{"compound": "corundum (Al2O3)", "system": "Sc replacing Al, q = +1, S = 1/2, approximately C1 symmetry", "method": "r2SCAN on HSE06 geometries", "total spin population on the Al atoms [electrons]": -0.02, "total spin population on the O atoms [electrons]": 1.02, "total spin population on the Sc atoms [electrons]": 0.00}
{"compound": "2H-AlN", "system": "C replacing N neighboring Zr replacing Al, spin-1/2 defect with charge +1 in a roughly C_3v configuration", "method": "HSE", "total spin population on the Al atoms [electrons]": 0.03, "total spin population on the C atoms [electrons]": 0.65, "total spin population on the N atoms [electrons]": 0.18, "total spin population on the Zr atoms [electrons]": 0.14}